DFT results

Crystal, Space group, System, Method, Remark, Result, experiment
LuNbAl4, "F-43m, no. 216", -, HSE06 hybrid DFT, -, average volume per atom 17.3 A^3/atom, -
TaAlAg4, "F-43m, no. 216", -, GGA-PBEsol, -, theoretical bandgap energy 0.00 eV, -
Hg6S3Se2Te, "P3m1, no. 156", -, MACE-MPA-0 (machine-learned potential), -, average volume per atom 30.1 A^3/atom, -
Cd4BeTe5, "R3m, no. 160", uniaxial [0001] strain of +1%, r2SCAN meta-GGA, without LO-TO splitting, highest Γ-point phonon frequency 456 cm⁻¹, -
Cu3Au-type HfPt3, -, -2.25% (001) biaxial strain, GGA-PBEsol, -, "near-Fermi-level density of states (DOS, window half-width ≈ 0.2 eV) 0.074 states/eV per atom; E_strained − E_unstrained 21.70 meV/atom; mean biaxial stress (tension positive) -10.17 GPa", -
Ta2S5, "Cmmm, no. 65", -, HSE06 hybrid DFT, without LO-TO splitting, highest Γ-point phonon frequency 407 cm⁻¹, -
Na2GeMoN4, "I-4, no. 82", -, HSE06 hybrid DFT, -, theoretical minimum vertical band gap 3.078 eV, -
zinc metasilicate, "Amm2, no. 38", -, revTPSS, doubtful, directionally averaged hole effective mass (harmonic mean) 1.772 mₑ, -
FeRu2Al, "R-3m, no. 166", -, PBEsol+SOC, -, "near-Fermi-level density of states (DOS, window half-width ≈ 0.4 eV) 0.739 states/eV per atom; highest spin moment of any atom 2.724 Bohr magnetons; largest orbital moment magnitude on any atom 0.073 Bohr magnetons", -
In2Ga3N3Bi2, "R3m, no. 160", -, PET-MAD-S 1.6 (machine-learned potential), without LO-TO splitting, highest Γ-point phonon frequency 691 cm⁻¹, -
CaPd2Au4, "I4/mmm, no. 139", -, GGA-PBEsol, -, c33 225.0 GPa; c44 32.88 GPa; ν_H 0.365; polycrystalline P-wave velocity 3.728 km/s; aggregate shear-wave velocity V_S 1.720 km/s; θ_D^el 220.1 K, -
Tl2NaRhF6, "Fm-3m, no. 225", -, PET-OMAD-S (machine-learned potential), -, arithmetic mean of the Voigt and Reuss shear moduli 18.04 GPa; E_Hill 47.99 GPa; c11 85.24 GPa; c12 27.81 GPa; c44 13.10 GPa; ν_H 0.330, -
HfTiRuZn, "I4/mmm, no. 139", -, r2SCAN meta-GGA, -, ΔE_f -0.49 eV atom⁻¹, -
CaAu2Sn2, "P21/m, no. 11", constrained to the BaAu2Sn2 lattice, r2SCAN meta-GGA, -, "near-Fermi-level density of states (DOS, window half-width ≈ 0.2 eV) 0.439 states/eV per atom", -
Pb6S5Se, C2/m, -, r2SCAN+SOC, -, average volume per atom 26.9 A^3/atom, -
LiHg2BSe4, "I-4, no. 82", -3% (001) biaxial strain, GGA-PBEsol, -, E_strained − E_unstrained 9.137 meV/atom; mean biaxial stress (tension positive) -2.261 GPa, -
CdHfN2, "R-3m, no. 166", -0.8% (0001) biaxial strain, PET-OMat-S (machine-learned potential), -, E_strained − E_unstrained 2.256 meV/atom; mean biaxial stress (tension positive) -3.534 GPa, -
Ba2CaCl6, "P-62m, no. 189", -, DFT-LDA, -, directionally averaged hole effective mass (harmonic mean) 1.153 mₑ, -
Mg2CdHgZnTe5, "Cm, no. 8", -, GGA-PBEsol, -, average volume per atom 32.6 A^3/atom, -
In3AlSb4, "R3m, no. 160", -, SOGGA, -, average volume per atom 32.9 A^3/atom, -
Mg2ScCu, "F-43m, no. 216", -, HSE06 hybrid DFT, -, average volume per atom 19.0 A^3/atom, -
CuPt-ordered Ga2PAs, -, +0.5% (0001) biaxial strain, PBEsol on HSE06 bands with spin–orbit coupling, doubtful, "300 K electron mobility, perpendicular to the plane of strain 1133 cm2/V·s; hole mobility μ_h normal to the plane of strain at 300 K 181.8 cm2/V·s", "GaP0.5As0.5 (alloy, F-43m): electron mobility 250 cm²/(V s) (single crystal, film, 1.5e+17 carriers per cm³, 300 K, epitaxial, n-type, Se, Te or Sn doped)"
Pb3SnO, Pm-3m, -, HSE06 hybrid DFT, -, ν_H 0.333; polycrystalline P-wave velocity 3.016 km/s; aggregate shear-wave velocity V_S 1.508 km/s; θ_D^el 171.2 K, -
Be3Cu5S6Se2, "P3m1, no. 156", -, MACE-MPA-0 (machine-learned potential), -, c44 23.53 GPa; ν_H 0.348; polycrystalline P-wave velocity 5.151 km/s; aggregate shear-wave velocity V_S 2.489 km/s; θ_D^el 321.2 K, -